{"formula": "SiO2 on (110) silicon", "case": "Si dangling bond (backed by three Si, a centre of the Pb family) near the interface, 0.7 Å into the Si from interface 2, total charge 0, reaction: Si• + H2 → Si-H + H", "xc": "r2SCAN + transition-state theory with a kT/h prefactor", "remark": "one path at one site in one model; the released atom ends up bonded, not free; the same calculation in HSE06 missed its lab check", "base-10 logarithm of the zero-point-corrected forward rate in s⁻¹ at 125 °C": 2.1, "base-10 logarithm of the zero-point-corrected forward rate in s⁻¹ at 400 °C": 6.7, "log10 of the reverse-reaction rate per second with zero-point vibrational energy correction, 125 °C": 6.5, "log10 of the reverse-reaction rate per second with zero-point vibrational energy correction, 400 °C": 9.4}
{"formula": "N_O in amorphous Ga-Zn oxide (Ga:Zn = 1:1)", "case": "3-fold O site, pre-defect distances 1.84/1.86 Å to Ga and 1.94 Å to Zn", "xc": "HISS", "remark": "a learned potential made the glass; not checked against measurements, and a related check on crystals missed; a single hole may be bound too weakly; one site in one model", "effective correlation energy U_eff [eV]": 0.99}
{"formula": "aqueous-phase conversion of [ZrCl2(OH)2(H2O)2] to [ZrCl3(OH)(H2O)2] with uptake of Cl⁻ and H⁺ and release of H2O", "xc": "LC-ωPBE-D3(BJ)/SMD//B3LYP-D4 with no outer waters and a literature proton hydration energy", "remark": "not checked against measurements, and ωB97M-V/SMD's mean absolute error on binding constants is 8.1 log units", "base-10 logarithm of the equilibrium constant at 25 °C": 6.7}
{"formula": "c-In2O3", "case": "point defect Co_In, charge +1, spin 1/2, on the In site with 6 O at a mean 2.18 Å, about S6 symmetry, nucleus: O with 4 In at 2.12 to 2.24 Å, 4.06 Å from the atom with the most spin, mean of 6 alike", "xc": "DD-PBE0 on HSE06 geometries", "isotropic ¹⁷O hyperfine constant A_iso [MHz]": -1.18, "anisotropic part b of the ¹⁷O hyperfine interaction (A∥ = a_iso + 2b) [MHz]": -0.51, "¹⁷O C_Q [MHz]": -1.37, "N↑ − N↓ in the atom's Voronoi cell [electrons]": 0.001}
{"formula": "m-HfO2 (011) slab in vacuum (P21/c, 8 cation layers)", "case": "with 3 adsorbed H2O per face in a 37 Å² surface unit cell", "xc": "r2SCAN+rVV10", "remark": "the same calculation in HSE06 missed its lab check; sensitive to the arrangement of H; the k-mesh can miss a band edge", "IP (bulk VBM, average of both sides) [eV]": 5.89}
{"formula": "ligand substitution in aqueous medium ([Hf(OH)4(H2O)2] + C6H8O7 ⇄ [Hf(C6H5O7)(OH)(H2O)3] + 2 H2O)", "case": "ligand, in any protonation state: citrate", "xc": "ωB97M-V/SMD//B3LYP-D4 with no outer waters", "remark": "not checked against measurements, and ωB97M-V/SMD's mean absolute error on binding constants is 8.1 log units", "base-10 logarithm of the equilibrium constant at 25 °C": 13.3, "standard Gibbs free energy of reaction at 25 °C [kJ/mol]": -75.7}
{"formula": "gas-phase reaction In(OEt) → In(OH) + C2H4", "xc": "r2SCAN-D4//PBE0-D3(BJ)", "remark": "not checked against measurements", "single-step barrier height in enthalpy at 298 K [kJ/mol]": 246.3}
{"formula": "amorphous mixed oxide of indium, gallium and zinc in the atomic proportions 1:1:4", "case": "Zn atom (bonded to 4 O; 3.72 Å from the defect) at interstitial H (charge +1; as a hydroxyl; nearest metals Ga at 2.4 Å, Zn at 2.6 Å, In at 2.6 Å, Ga at 3.1 Å and Ga at 3.5 Å)", "xc": "r²SCAN", "remark": "such values missed their lab check; a learned potential made the glass; the sign means little, as η is near 1", "⁶⁷Zn quadrupole coupling constant (C_Q) [MHz]": -22.4, "quadrupole asymmetry parameter η": 1}